DFT results

DFT-LDA predicts that the (100) surface of Au4In in I4/m (13.2 Å film) (remark: doubtful: the cells may differ in a second way, such as a distortion that only some of them made, so their differences needn't come from the stated change) has a workfunction of 4.9 eV. vdW-DF-cx predicts that the (010) surface of Sr2ZnAl3 in Cm (11.7 Å film) has a workfunction of 3.4 eV. HSE06 hybrid DFT predicts that a (001) thin film of TiTa2Ge6 (~14 Å slab cut parallel to the {0001} planes of the hexagonal parent structure) has a N(E) within ~0.2 eV of EF of 0.547 states/eV per atom. r2SCAN meta-GGA gives the (100) facet of tetragonal Sc2MoGa5 in I4mm (9.2 Å thick film) a workfunction of 4.4 eV. r2SCAN meta-GGA predicts that the (010) facet of orthorhombic HfSnGe2O8 in Imm2 (9.9 Å thick film) has a specific surface energy of 1.1 J m⁻². r2SCAN meta-GGA gives monoclinic NbWGe4 in C2/m a cell parameter a of 8.974 Å, a cell length b of 3.354 Å, a unit cell dimension c of 6.705 Å, a density ρ of 10.06 g/cm³, a mean distance to the closest neighbouring atom of 2.716 Å and a β (conventional cell) of 111.9 degrees. GGA-PBEsol predicts that a Cd atom occupying a Hg lattice site (Cd_Hg) in a sheet of mercury diiodide (substituted fraction x = 1/8) has an electron affinity (EA) of 4.3 eV. r2SCAN+D3(BJ) predicts that a free-standing 2D crystal of monoclinic PbMnBr4 in P2/m (1 ML) has a maximum site-projected spin moment of 4.627 μB. WC gives the (100) surface of LaAg2Al2 in I4/mmm (9.0 Å film) (remark: doubtful: it includes the strain energy of another functional's geometry) a specific surface energy of 1.2 J m⁻². PET-OMat-S+D3(BJ) (machine-learned potential) predicts that monoclinic ordered Mg0.5Zn0.125Cd0.375Te in C2 has a ΔHf of -0.6 eV per atom. r2SCAN+D3(BJ) predicts that monoclinic ordered Hf0.5Zr0.5SnS4 in P2/m has a ΔHf of -1.2 eV per atom. HSE06 hybrid DFT predicts that the (11-20) facet of trigonal FrK2H3 in P-3m1 (8.3 Å thick film) has an ionization potential (IP) of 3.8 eV.